hexagonal GeSb4Te7 (space group P-3m1) by B1WC -> calculated band gap 0.8 eV; vs measured: GeSb4Te7 (amorphous): optical gap = 0.5 eV (film, optical transmission)
SrAg₂SnS₄ (space group I222), uniaxial strain ε = -1.6% along [010] by DFT-r2SCAN -> calculated min. direct gap 1.182 eV
GaB₄AsSb₄ (space group R3m) by DFT-r2SCAN -> atomic volume 19 Å^3/atom
C₂Cl₄N₃P (space group Cmcm), at 0.5 gigapascals by HSE06+D3 -> a-axis lattice constant 7.105 Å, lattice constant b 12.78 Å, c 8.604 Å, crystal density 2.030 g cm⁻³, average nearest-neighbor distance 1.552 Å, minimum first-shell distance around N 1.304 Å
Ta₃W₃Mo₂ (space group Immm), uniaxial strain ε = +1.2% along [001] by PET-OMat-S (machine-learned potential) -> atomic volume 17 Å^3/atom
monoclinic InTaO₄ by DFT (LDA) (remark: doubtful: it includes the strain energy of another functional's geometry) -> enthalpy of formation -2.7 eV atom⁻¹
MgTe (space group P4₂/mnm), uniaxial strain ε = +1% along [100] by RS-DDH -> absorption edge at α = 10 μm⁻¹ 4.350 eV, reflectance at 589 nm 15.26 %, refractive index at 589 nm 2.282, imaginary refractive index (589 nm) 0.000, refractive index at 193 nm 2.244, imaginary refractive index (193 nm) 2.149
V₃WC₄ (space group P4/mmm) by HSEsol -> atomic volume 9 Å^3/atom
Cs2NaMnH6 (space group P-3m1) by DFT-PBEsol -> modulus of rigidity (Hill average) 7.33 GPa, aggregate Young's modulus Y (VRH) 18.23 GPa, elastic stiffness c11 25.57 GPa, elastic stiffness c12 9.35 GPa, elastic stiffness c13 -1.12 GPa, elastic stiffness c33 41.60 GPa
Y₄Hf₃Si₃O₁₈ (space group Cm), constrained to the Y₄Hf₃Ti₃O₁₈ lattice by r2SCAN+rVV10 -> calculated min. direct gap 4.076 eV
WPd7 (space group I4/mmm), at 4.5 GPa by PET-MAD-S 1.6 (machine-learned potential) -> atomic volume 15 Å^3/atom
Sn₃Si₃N₈ (space group C2), uniaxial strain ε = +0.5% along [001] by PET-OMat-S+D3(BJ) (machine-learned potential) -> energy difference ΔE with respect to the unstrained lattice 0.140 meV/atom, σ (uniaxial, tension positive) 0.718 GPa
HgN₂ (space group C2/m), at 0.5 gigapascals by DFT-HSE06 -> calculated min. direct gap 0.761 eV
NaCuPS₄ (space group I4̄) by DFT-r2SCAN (remark: doubtful: it includes the strain energy of another functional's geometry) -> enthalpy of formation -0.6 eV atom⁻¹
CrWP₈ (space group C2) by DFT-r2SCAN -> density of states within about 0.2 eV of the Fermi energy 0.116 states/eV per atom
Pt₂PdCo₃ (space group P3m1) by DFT-r2SCAN -> atomic volume 13 Å^3/atom
Cd₃Zn₂S₂Te₃ (space group Imm2) by DFT (LDA) -> enthalpy of formation -0.5 eV atom⁻¹
VTe (space group Cmcm), +2.4% uniaxial strain along [100] by DFT-PBEsol -> a-axis lattice constant 4.308 Å, lattice constant b 7.214 Å, c 5.365 Å, crystal density 7.112 g cm⁻³, average nearest-neighbor distance 2.728 Å, minimum first-shell distance around V 2.683 Å
Ba2YZrO6 (space group C2/m), +0.75% biaxial strain in the (010) plane by DFT-r2SCAN -> a-axis lattice constant 10.60 Å, lattice constant b 6.034 Å, c 6.155 Å, crystal density 5.699 g cm⁻³, average nearest-neighbor distance 2.247 Å, minimum first-shell distance around Zr 2.099 Å
K₂TeCl₄Br₂ (space group I4/mmm) by vdW-DF-cx -> calculated min. direct gap 2.310 eV
AsNO (space group Cc), constrained to the PNO lattice by DFT-HSE06 -> ΘD (elastic) 329.5 K
Rh₂Cd₃ (space group P3̄m1) by DFT-PBEsol -> atomic volume 19 Å^3/atom
NbNiSi (space group P4/nmm) by DFT-PBEsol -> enthalpy of formation -0.8 eV atom⁻¹
Ca3HfMn2O9 (space group P-3m1) by DFT-PBEsol (remark: doubtful) -> mh* (harmonic average over directions) 3.084 m0